DFT results

formula & symmetry & case & method & remark & result & lab value \\
\hline
ZnSiN₂ & R3m, rhombohedral & biaxially strained by -2.4% in the (0001) plane & PBEsol & - & strain energy per atom 16.23 meV atom⁻¹; half-trace of the in-plane stress tensor (compression negative) -10.51 GPa & - \\
anti-K2NiF4-type Sr₄P₂O & - & - & PBE & - & shear modulus (VRH average) 33.41 GPa; Hill Young's modulus EH 82.03 GPa; c11 111.0 GPa; c12 16.63 GPa; c13 24.83 GPa & - \\
Pt₇PdGeSi₇ & Pm, monoclinic & - & PET-MAD-S 1.6 (machine-learned potential) & without LO-TO splitting & ω_max(Γ) 381 cm⁻¹ & - \\
TiAlN₂ & I4̄2d, tetragonal & - & PBEsol & - & cell volume per atom 11.2 A^3/atom & - \\
Pt₃GeSi & Cmcm, orthorhombic & biaxially strained by -3% in the (001) plane & r²SCAN & - & half-trace of the in-plane stress tensor (compression negative) -6.137 GPa & - \\
ordered Ge₀.₇₅Si₁.₂₅C & Pm, monoclinic & +1.6% biaxial strain parallel to (100), zero out-of-plane strain & PBE & - & density of electronic states g(E) within roughly 0.4 eV on either side of the Fermi level 0.179 states/eV per atom; half-trace of the in-plane stress tensor (compression negative) 3.699 GPa & - \\
SrInPb & Pnma, orthorhombic & - & r²SCAN+D3(BJ) & - & density of electronic states g(E) within roughly 0.4 eV on either side of the Fermi level 0.356 states/eV per atom & - \\
rutile TiO₂ & P4₂/mnm, tetragonal & under 12 GPa & PBE & - & lattice parameter a 4.550 angstrom; c lattice constant 2.939 angstrom; density ρ 4.360 g/cc; average nearest-neighbor distance 1.939 angstrom; minimum first-shell distance around Ti 1.939 angstrom; maximum first-shell Ti–neighbour separation r_max 1.952 angstrom & TiO2 (rutile type, P42/mnm) at ambient pressure: a = 4.6, c = 2.94 Å; TiO2 (rutile, P42/mnm) at ambient pressure: density 4.24 g/cm³ (specific gravity) \\
BiIn₂GaO₆ & R3, rhombohedral & - & r²SCANh & - & theoretical Eg 2.88 eV & - \\
Al₃PAs₂ & P3m1, trigonal & - & HSEsol & - & theoretical min. direct gap 2.943 eV & - \\
Pb₂Si₂CGe₃ & Cmm2, orthorhombic & at the lattice parameters of Sn₂Si₂CGe₃ & LDA & doubtful: the result may have an error that comes from the set-up or the analysis & mean first-shell distance ⟨R⟩ for the Pb site 2.416 angstrom & - \\
Sc₂BiAlO₆ & P6̄m2, hexagonal & - & PBEsol & - & cell volume per atom 12.8 A^3/atom & - \\